Simulation summary

- Ca2CuB [R3m]: HISS+SOC density of states N(E) averaged over approximately E$_{F}$ ± 0.2 eV 0.513 states/eV per atom
- RhCu2 [P-62m]: DFT (PBEsol) density of states N(E) averaged over approximately E$_{F}$ ± 0.2 eV 0.981 states/eV per atom, spin polarisation of the electronic states near the Fermi level -1.47 %, isotropic shear modulus μ (Hill approximation) 25.94 GPa, Hill Young's modulus E$_{H}$ 74.49 GPa, elastic stiffness constant C$_{11}$ 259.1 GPa, elastic stiffness constant C$_{12}$ 179.2 GPa
- Cu$_{4}$PtTa [F$\bar{4}$3m, cubic]: HISS density of states N(E) averaged over approximately E$_{F}$ ± 0.2 eV 0.358 states/eV per atom
- ordered Ge$_{0.25}$Si$_{0.75}$ [R$\bar{3}$, rhombohedral], -0.5% strain applied along the [0001] axis: GFN1-xTB (tight binding) density of states N(E) averaged over approximately E$_{F}$ ± 0.2 eV 0.141 states/eV per atom, energy difference ΔE with respect to the unstrained lattice 0.202 meV/atom, σ$_{uniaxial}$ (tensile > 0) -0.581 GPa
- InSc$_{2}$Ag [P4/mmm, tetragonal]: DFT (PBEsol) density of states N(E) averaged over approximately E$_{F}$ ± 0.2 eV 1.078 states/eV per atom, isotropic shear modulus μ (Hill approximation) 31.52 GPa, Hill Young's modulus E$_{H}$ 83.91 GPa, elastic stiffness constant C$_{11}$ 146.6 GPa, elastic stiffness constant C$_{12}$ 25.19 GPa, elastic stiffness constant C$_{13}$ 76.37 GPa
- Rh2Zr3Cd [Fmmm], on the lattice of Rh2CdIn3: r2SCAN meta-GGA density of states N(E) averaged over approximately E$_{F}$ ± 0.2 eV 0.824 states/eV per atom
- ZnAu$_{3}$Y$_{4}$ [P4/mmm, tetragonal]: r2SCAN+SOC density of states N(E) averaged over approximately E$_{F}$ ± 0.2 eV 0.548 states/eV per atom
- HfCo$_{2}$Si$_{2}$ [I4/mmm, tetragonal], +1.5% biaxial strain parallel to (100): BLYP density of states N(E) averaged over approximately E$_{F}$ ± 0.2 eV 0.571 states/eV per atom, energy difference ΔE with respect to the unstrained lattice 5.569 meV/atom, average in-plane stress (tensile positive) 4.266 GPa
- SnAuHf$_{4}$N$_{2}$ [P$\bar{6}$m2, hexagonal]: OFR2 density of states N(E) averaged over approximately E$_{F}$ ± 0.2 eV 0.362 states/eV per atom
- CaNiN (calcium nickel nitride) [P4$_{2}$/mmc, tetragonal]: HSE12s density of states N(E) averaged over approximately E$_{F}$ ± 0.2 eV 0.409 states/eV per atom
- PtIn2 [I4/mcm]: optB88-vdW (remark: doubtful) density of states N(E) averaged over approximately E$_{F}$ ± 0.2 eV 0.372 states/eV per atom
- AuPd4In [P3m1], on the lattice of AuAg4In: r2SCAN meta-GGA (remark: doubtful) density of states N(E) averaged over approximately E$_{F}$ ± 0.2 eV 1.033 states/eV per atom